## clean (-111)-oriented monoclinic HfO2 surface, F atom (in F3S; bonded to S, and to Hf of the surface; F-S 1.86 Å, F-surface Hf 2.26 Å) of reacted SF4 (split into F3S (on Hf and O) and F (on Hf)), areal coverage of 0.76 per square nanometer
PBEsol ΔSCF on r2SCAN+rVV10 geometries results
remark: its lab check passed, but had no case like this; other products may be lower
binding energy Eb of the fluorine 1s level with respect to the vacuum level of the surface without adsorbates (calibrated to one measured line): 690.65 eV

## t-Hf0.5Zr0.5O2 (101) slab in vacuum (P42/nmc, 6 cation layers), indexed on a 3.6 × 3.6 × 5.2 Å cell, Hf and Zr in alternate planes, 1×2 cell, bare, doped with 1 Si for Hf per 90 Å² cell, dopants in the middle layers
PBEsol on r2SCAN+rVV10 geometries results
remark: not checked against measurements; its sign can depend on which middle layer the dopants took
vacuum-level shift on doping at the face where the level was initially higher minus that at the face where it was initially lower: -0.02 eV

## β-gallium sesquioxide (C2/m, no. 12), Sr on the Ga site, charge 0, spin 1/2, on the Ga site with 6 O at a mean 2.00 Å, about C1 symmetry, nucleus: Ga with 6 O at 1.93 to 2.06 Å, 4.1 Å from the atom with the most spin
HSE06 results
remark: a lower, rearranged state exists
⁶⁹Ga nuclear quadrupole coupling eQV_zz/h: 18.1 MHz
EFG asymmetry parameter η: 0.43
Voronoi spin population of the atom: 0.001 electrons
l = 0 projected spin population in the atom's PAW sphere: -0.002 electrons
integrated d spin density inside the atomic PAW sphere: 0.003 electrons

## β-Si3N4(0001) surface bearing 6.0 OH and 6.0 NH per square nanometer, ordered monolayer of the aminosilane C10H12F5NSi (O-H* + R-SiMe2(NMe2) → O-SiMe2R* + HNMe2, R = pentafluorophenyl), packing density 2 molecules/nm², 1 per supercell
r2SCAN+rVV10 on rev-vdW-DF2 geometries results
remark: not checked against measurements; the uncoated surface has a lower, rebuilt form
ΔE_rxn per molecule (vs uncoated surface + gas, negative if favourable): -1.24 eV

## amorphous InGaZnO_x (In/Ga/Zn molar ratio 4/1/1), O atom (neighbours Zn at 1.95 Å (which has 5 O), In at 2.17 Å (5 O), In at 2.20 Å (5 O), In at 2.29 Å (7 O); 2.58 Å from the defect) at interstitial H (charge -1; as H on metal; nearest metals Zn at 1.7 Å, In at 1.9 Å, In at 3.1 Å, Zn at 3.2 Å and In at 3.2 Å)
LAK ΔSCF on r2SCAN geometries results
remark: not checked against measurements; a learned potential made the glass; usually not the lowest form at this charge; without the cell's charged background, about 0.2 eV higher per unit of positive charge
O 1s binding energy relative to the average for oxygen in the defect-free film: -0.68 eV

## cubic hafnium(III) nitride (Fm-3m, no. 225), vacancy-assisted Rh migration, substituting for N, as a complex with a vacant N site
RPBE on r2SCAN geometries results
remark: not checked against measurements; activation energies built on it missed their lab check
migration barrier in all three dimensions: 2.98 eV
energy of the highest solute–vacancy exchange transition state above the lowest-energy solute–vacancy pair: 2.38 eV

## YAG (yttrium aluminium garnet) (Ia-3d, no. 230), Br on the O site
DD-RSH-CAM results
remark: an unsure finite-size correction; a lower state may be missing; the carriers may be the host's own; a charge may not be stable; the host's gap may be too wide; this method missed its lab check
(5+/2+) defect level above the top of the valence band: 1.55 eV
(5+/2+) defect level below the bottom of the conduction band: 6.53 eV

## F at the grain boundary of a Σ3 (112)[1-10] symmetric tilt bicrystal of fcc Cu, dopant on Cu site, 3.19 dopant atoms/nm²
r2SCAN results
remark: the solute changed the boundary's structure
nearest-neighbour F–Cu spacing (minimum): 2.12 Å
net Bader charge of the F solute atom: -0.76 e
expansion normal to the boundary relative to the clean boundary: 0.15 Å

## excess carbon atom in a-Ru70Ta30, in one cell, at the most stable site, with nearby atoms Ru 1.98, Ru 2.01, Ru 2.12, Ru 2.14, Ta 2.15, Ta 2.31 Å away, without zero-point energy
PBEsol on rescaled r2SCAN geometries results
remark: not checked against measurements; a learned potential made the glass
Es at the most stable site per atom (diamond reference): -0.33 eV

## bare Mo(110), N atom (bonded to 2 C and Hf) of intact adsorbed Hf(NEt2)4, coverage 0.65 per nm²
r2SCAN on r2SCAN+rVV10 geometries results
remark: the hole is probably overscreened in this small cell; a charge-transfer final state, so the main line may lie higher
QTAIM charge of N in the presence of the core hole, including the hole's charge: -1.19 e
gain in QTAIM electron population of the adsorbate due to the core hole (exaggerates the charge transfer): 0.69

## cubic iridium (Fm-3m, no. 225), (7 7 -1) surface plane, unreconstructed (110) vicinal
r2SCAN+rVV10 on rescaled PBEsol geometries results
remark: not checked against measurements; run without spin, though a magnetic state lies lower
WF: 5.07 eV

## gas-phase ligand-exchange reaction SiHCl3 + GeH4 → SiH2Cl2 + GeH3Cl
ωB97M-V//ωB97X-D3(BJ) results
remark: not checked against measurements
enthalpic barrier at 298 K from infinitely separated reactants along the singlet reaction path: 198.1 kJ/mol